Calculated properties

binary-encounter-Bethe (BEB) theory on G0W0 levels//ωB97X-D3(BJ) gives gaseous ZrF(OH) (name: fluoro(hydroxo)zirconium) (remark: not checked against measurements; a ground state's spin is unsure) a peak total electron-impact ionization cross section of 8.82 Å² and an electron energy at the peak of the ionization cross section of 78 eV.
binary-encounter-Bethe (BEB) theory on Hartree-Fock orbitals with an ωB97M-V threshold predicts that gaseous ZnEt(OSiH3) (name: ethyl(siloxo)zinc) (remark: this method missed its lab check) has a peak total electron-impact ionization cross section of 13.2 Å².
binary-encounter-Bethe (BEB) theory on Hartree-Fock orbitals with an ωB97M-V threshold gives gaseous SiMe3(OtBu) (name: (tert-butoxy)trimethylsilane) (remark: this method missed its lab check) a peak total electron-impact ionization cross section of 23.3 Å².
binary-encounter-Bethe (BEB) theory on Hartree-Fock orbitals with an ωB97M-V threshold gives gaseous SiH2(NHMe2) (name: (dimethylamine)dihydridosilicon) (remark: this method missed its lab check) a peak total electron-impact ionization cross section of 12.7 Å².
binary-encounter-Bethe (BEB) theory on G0W0 levels//ωB97X-D3(BJ) gives gaseous TeO2Cl2 (name: dichlorodioxotellurium) (remark: this method missed its lab check) a peak total electron-impact ionization cross section of 13.1 Å².
binary-encounter-Bethe (BEB) theory on G0W0 levels//ωB97X-D3(BJ) predicts that gaseous CoCp2 (name: bis(cyclopentadienyl)cobalt) (remark: not checked against measurements; a ground state's spin is unsure) has a peak total electron-impact ionization cross section of 29.0 Å² and an electron energy at the peak of the ionization cross section of 76 eV.
binary-encounter-Bethe (BEB) theory on G0W0 levels//ωB97X-D3(BJ) predicts that gaseous Sb(OMe)2 (name: dimethoxoantimony) (remark: this method missed its lab check) has a peak total electron-impact ionization cross section of 14.2 Å².
binary-encounter-Bethe (BEB) theory on Hartree-Fock orbitals with an ωB97M-V threshold gives gaseous CCl2BrI (name: bromodichloroiodomethane) (remark: this method missed its lab check) a peak total electron-impact ionization cross section of 16.3 Å².
binary-encounter-Bethe (BEB) theory on G0W0 levels//ωB97X-D3(BJ) gives gaseous CF3CH2I (name: 1,1,1-trifluoro-2-iodoethane) (remark: this method missed its lab check) a peak total electron-impact ionization cross section of 12.1 Å².
binary-encounter-Bethe (BEB) theory on G0W0 levels//ωB97X-D3(BJ) predicts that gaseous RhCp(vtms)(CO) (name: carbonyl(cyclopentadienyl)(vinyltrimethylsilane)rhodium) (remark: not checked against measurements) has a peak total electron-impact ionization cross section of 40.9 Å² and an electron energy at the peak of the ionization cross section of 72 eV.
binary-encounter-Bethe (BEB) theory on G0W0 levels//ωB97X-D3(BJ) gives gaseous Ti(tBu)Cl3 (name: (tert-butyl)trichlorotitanium) (remark: not checked against measurements) a peak total electron-impact ionization cross section of 25.3 Å² and an electron energy at the peak of the ionization cross section of 72 eV.
binary-encounter-Bethe (BEB) theory on G0W0 levels//ωB97X-D3(BJ) predicts that gaseous MoO2F (name: fluorodioxomolybdenum) (remark: not checked against measurements) has a peak total electron-impact ionization cross section of 8.53 Å² and an electron energy at the peak of the ionization cross section of 98 eV.